| Formula | Case | Theory | Remark | Result |
|---|---|---|---|---|
| silanol-terminated SiO2 (α-cristobalite, (101) face) with 4.9 single ≡Si–OH sites per nm² | Hf atom (in Cl2HHfO; bonded to O and 2 Cl, and to 2 O of the surface) of the adsorbed product of the step O-HfCl3* + H2O → O-HfCl2(OH)* + HCl (earlier: HfCl4 binds at O-H and loses Cl as HCl), adsorbed at an areal density of 0.61/nm² | r2SCAN+rVV10 | the product may have lower forms | hafnium–oxygen bond length 1.99 Å; smallest bond length d(Hf–Cl) 2.34 Å; largest bond length d(Hf–Cl) 2.39 Å; shortest Hf–O_surf bond distance 1.92 Å; d_max(Hf–O) to the surface 2.32 Å; vertical distance above the highest heavy atom of the adsorbate-free surface 1.2 Å |
| surface-hydroxylated m-HfO2(-111) (2.3 OH_t and 2.3 OH_br per nm²) | Hf atom (bonded to O and 11 C, and to O of the surface) of intact adsorbed Hf(MeCp)2Me(OMe), adsorbed at an areal density of 0.76/nm² | r2SCAN+rVV10 | - | hafnium–oxygen bond length 2.21 Å; smallest bond length d(Hf–C) 2.27 Å; largest bond length d(Hf–C) 2.63 Å; Hf–O bond length to the surface 2.62 Å; vertical distance above the highest heavy atom of the adsorbate-free surface 2.0 Å |